Calculated properties

[HISS] TlInF6 in R-3: mean atomic volume = 17.1 Å³ per atom
[SevenNet-0 (machine-learned potential)] CoAu2In in Pmmm: mean atomic volume = 17.1 Å³ per atom